First-principles data

- Lu2MnS4 (space group Fd-3m): r²SCAN square root of the per-axis mean-square displacement (MSD) of Lu at 298 K 0.092 angstrom, square root of the per-axis mean-square displacement (MSD) of Mn at 298 K 0.099 angstrom, square root of the per-axis mean-square displacement (MSD) of S at 298 K 0.093 angstrom
- orthorhombic Mg2(BO3)F (space group Pnma): r²SCAN square root of the per-axis mean-square displacement (MSD) of Mg at 298 K 0.075 angstrom, square root of the per-axis mean-square displacement (MSD) of B at 298 K 0.068 angstrom, square root of the per-axis mean-square displacement (MSD) of O at 298 K 0.079 angstrom, square root of the per-axis mean-square displacement (MSD) of F at 298 K 0.081 angstrom
- inverse spinel NiIn2S4 (space group Imma): r²SCAN square root of the per-axis mean-square displacement (MSD) of Ni at 298 K 0.095 angstrom, square root of the per-axis mean-square displacement (MSD) of In at 298 K 0.096 angstrom, square root of the per-axis mean-square displacement (MSD) of S at 298 K 0.091 angstrom
- cubic Ag3NbSe4 (space group P-43m): r2SCAN+rVV10 square root of the per-axis mean-square displacement (MSD) of Ag at 298 K 0.181 angstrom, square root of the per-axis mean-square displacement (MSD) of Nb at 298 K 0.110 angstrom, square root of the per-axis mean-square displacement (MSD) of Se at 298 K 0.147 angstrom
- tetragonal In2WO6 (space group P42/mnm): r²SCAN square root of the per-axis mean-square displacement (MSD) of In at 298 K 0.068 angstrom, square root of the per-axis mean-square displacement (MSD) of W at 298 K 0.058 angstrom, square root of the per-axis mean-square displacement (MSD) of O at 298 K 0.080 angstrom
- orthorhombic Sr3GaP3 (space group Cmce): r2SCAN+rVV10 square root of the per-axis mean-square displacement (MSD) of Sr at 298 K 0.101 angstrom, square root of the per-axis mean-square displacement (MSD) of Ga at 298 K 0.090 angstrom, square root of the per-axis mean-square displacement (MSD) of P at 298 K 0.097 angstrom
- GaTaO4 (space group Pnc2): r²SCAN square root of the per-axis mean-square displacement (MSD) of Ga at 298 K 0.066 angstrom, square root of the per-axis mean-square displacement (MSD) of Ta at 298 K 0.056 angstrom, square root of the per-axis mean-square displacement (MSD) of O at 298 K 0.071 angstrom
- rhombohedral Ni2HfSnO6 (space group R3): r2SCAN+U square root of the per-axis mean-square displacement (MSD) of Ni at 298 K 0.065 angstrom, square root of the per-axis mean-square displacement (MSD) of Hf at 298 K 0.057 angstrom, square root of the per-axis mean-square displacement (MSD) of Sn at 298 K 0.055 angstrom, square root of the per-axis mean-square displacement (MSD) of O at 298 K 0.070 angstrom
- tetragonal HfCuSiAs (space group P4/nmm): r²SCAN square root of the per-axis mean-square displacement (MSD) of Hf at 298 K 0.060 angstrom, square root of the per-axis mean-square displacement (MSD) of Cu at 298 K 0.092 angstrom, square root of the per-axis mean-square displacement (MSD) of Si at 298 K 0.068 angstrom, square root of the per-axis mean-square displacement (MSD) of As at 298 K 0.067 angstrom
- trigonal BaZnO2 (space group P3121): r²SCAN square root of the per-axis mean-square displacement (MSD) of Ba at 298 K 0.097 angstrom, square root of the per-axis mean-square displacement (MSD) of Zn at 298 K 0.087 angstrom, square root of the per-axis mean-square displacement (MSD) of O at 298 K 0.109 angstrom
- orthorhombic SrTeO4 (space group Pbcn): r²SCAN square root of the per-axis mean-square displacement (MSD) of Sr at 298 K 0.098 angstrom, square root of the per-axis mean-square displacement (MSD) of Te at 298 K 0.074 angstrom, square root of the per-axis mean-square displacement (MSD) of O at 298 K 0.102 angstrom
- monoclinic Ca3N2 (space group C2/m): r²SCAN square root of the per-axis mean-square displacement (MSD) of Ca at 298 K 0.098 angstrom, square root of the per-axis mean-square displacement (MSD) of N at 298 K 0.099 angstrom
- Fe2P2O7 (space group P21/c): r2SCAN+U square root of the per-axis mean-square displacement (MSD) of Fe at 298 K 0.084 angstrom, square root of the per-axis mean-square displacement (MSD) of P at 298 K 0.071 angstrom, square root of the per-axis mean-square displacement (MSD) of O at 298 K 0.106 angstrom
- La2YSbO7 (space group Imma): r²SCAN square root of the per-axis mean-square displacement (MSD) of La at 298 K 0.081 angstrom, square root of the per-axis mean-square displacement (MSD) of Y at 298 K 0.064 angstrom, square root of the per-axis mean-square displacement (MSD) of Sb at 298 K 0.053 angstrom, square root of the per-axis mean-square displacement (MSD) of O at 298 K 0.084 angstrom
- monoclinic Dy2Fe2Si2C (space group C2/m): r²SCAN square root of the per-axis mean-square displacement (MSD) of Dy at 298 K 0.067 angstrom, square root of the per-axis mean-square displacement (MSD) of Fe at 298 K 0.064 angstrom, square root of the per-axis mean-square displacement (MSD) of Si at 298 K 0.071 angstrom, square root of the per-axis mean-square displacement (MSD) of C at 298 K 0.073 angstrom
- tetragonal AgGaSiSe4 (space group I-4): r2SCAN+rVV10 square root of the per-axis mean-square displacement (MSD) of Ag at 298 K 0.157 angstrom, square root of the per-axis mean-square displacement (MSD) of Ga at 298 K 0.110 angstrom, square root of the per-axis mean-square displacement (MSD) of Si at 298 K 0.106 angstrom, square root of the per-axis mean-square displacement (MSD) of Se at 298 K 0.117 angstrom